Computed values

According to optB88-vdW//rev-vdW-DF2, the surface reaction CH2C(O)O_ads → CHC(O)O_ads + H_ads on single-crystal Mo(321) (remark: the same calculation in rev-vdW-DF2 missed its lab check) has an activation barrier relative to the adsorbed reactant of 0.61 eV. At the RPBE//rev-vdW-DF2 level, the surface reaction CH3CH2CH2_ads → CH3CHCH2_ads + H_ads on single-crystal Ru(10-15) shows an activation barrier relative to the adsorbed reactant of 0.13 eV. At the rev-vdW-DF2 level, the elementary step CH3OH* → CH2OH* + H* at the Co/Si-terminated (110) surface of CoSi2 (remark: this method missed its lab check) shows an activation barrier relative to the adsorbed reactant of 1.14 eV and a TS energy vs. gas-phase reactant of 0.47 eV. According to rev-vdW-DF2, the reaction HBr* → Br* + H* on Si-terminated TiSi(210) (axes b < c < a) (remark: this method missed its lab check; the saddle is mainly another motion than the bond's breaking) has an activation barrier relative to the adsorbed reactant of 0.05 eV and a TS energy vs. gas-phase reactant of -0.48 eV.